According to DFT-r2SCAN, Y2Pd4GeSi3 (P-4m2) has a mean Bader charge on yttrium atoms of 1.78 e, a mean Bader charge on palladium atoms of -1.07 e, a mean Bader charge on germanium atoms of 0.04 e and a mean Bader charge on silicon atoms of 0.22 e.

According to r2SCAN+rVV10, C12H8B2I2 (C2/m) has a mean Bader charge on carbon atoms of -0.27 e, a mean Bader charge on hydrogen atoms of 0.06 e, a mean Bader charge on boron atoms of 1.74 e and a mean Bader charge on iodine atoms of -0.37 e.

At the DFT-r2SCAN level, La6Fe9Al5 (I4/mcm) shows a mean Bader charge on lanthanum atoms of 0.96 e, a mean Bader charge on iron atoms of -0.54 e and a mean Bader charge on aluminum atoms of -0.18 e.

According to r2SCAN+U+rVV10, Tl2MnI5 (P1) has a mean Bader charge on thallium atoms of 0.61 e, a mean Bader charge on manganese atoms of 1.17 e and a mean Bader charge on iodine atoms of -0.48 e.

According to DFT-r2SCAN, β-barium tetraborate has a mean Bader charge on barium atoms of 1.66 e, a mean Bader charge on boron atoms of 2.44 e and a mean Bader charge on oxygen atoms of -1.63 e.

At the DFT-r2SCAN level, HfTi2Mn (Immm) shows a mean Bader charge on hafnium atoms of 0.64 e, a mean Bader charge on titanium atoms of 0.65 e and a mean Bader charge on manganese atoms of -1.94 e.

According to DFT-r2SCAN, CrPd5Ag2 (I4/mmm) has a mean Bader charge on chromium atoms of 1.04 e, a mean Bader charge on palladium atoms of -0.25 e and a mean Bader charge on silver atoms of 0.11 e.

At the r2SCAN+U level, BaBi4Cu3O12 (Im-3) shows a mean Bader charge on barium atoms of 1.56 e, a mean Bader charge on bismuth atoms of 2.21 e, a mean Bader charge on copper atoms of 1.17 e and a mean Bader charge on oxygen atoms of -1.16 e.

According to DFT-r2SCAN, BaBi2Ga2O7 (C2) has a mean Bader charge on barium atoms of 1.69 e, a mean Bader charge on bismuth atoms of 1.78 e, a mean Bader charge on gallium atoms of 1.90 e and a mean Bader charge on oxygen atoms of -1.29 e.

At the r2SCAN+U level, Fr2Np3O8(TeO3)2 (P-1) shows a mean Bader charge on francium atoms of 0.93 e, a mean Bader charge on neptunium atoms of 2.90 e, a mean Bader charge on tellurium atoms of 2.36 e and a mean Bader charge on oxygen atoms of -1.09 e.

At the DFT-r2SCAN level, KLaSiO4 (Pnma) shows a mean Bader charge on potassium atoms of 0.83 e, a mean Bader charge on lanthanum atoms of 2.24 e, a mean Bader charge on silicon atoms of 3.29 e and a mean Bader charge on oxygen atoms of -1.59 e.

According to DFT-r2SCAN, Cr2FeAl (F-43m) has a mean Bader charge on chromium atoms of 0.05 e, a mean Bader charge on iron atoms of -1.16 e and a mean Bader charge on aluminum atoms of 1.07 e.

According to DFT-r2SCAN, Sc6MgFe2 (Immm) has a mean Bader charge on scandium atoms of 1.01 e, a mean Bader charge on magnesium atoms of -1.16 e and a mean Bader charge on iron atoms of -2.44 e.

According to DFT-r2SCAN, La3Zn8 (Immm) has a mean Bader charge on lanthanum atoms of 1.44 e and a mean Bader charge on zinc atoms of -0.54 e.

According to DFT-r2SCAN, CaMgRh (P-62m) has a mean Bader charge on calcium atoms of 1.29 e, a mean Bader charge on magnesium atoms of 1.36 e and a mean Bader charge on rhodium atoms of -2.65 e.

According to r2SCAN+rVV10, C8H12Br4CuN6 (P21/c) has a mean Bader charge on copper atoms of 0.87 e, a mean Bader charge on carbon atoms of 0.70 e, a mean Bader charge on nitrogen atoms of -1.31 e, a mean Bader charge on hydrogen atoms of 0.32 e and a mean Bader charge on bromine atoms of -0.60 e.